{"formula": "bare InN(0001)-2×2 surface with In adatoms", "case": "neutral As atom on N's site, in-plane supercell area 1.30 nm²", "xc": "HSE06-D3(BJ)//r2SCAN+rVV10", "remark": "r2SCAN+rVV10 missed its lab check; includes a rearrangement of the surface", "E_seg(6→4), negative = favourable [eV]": -0.23}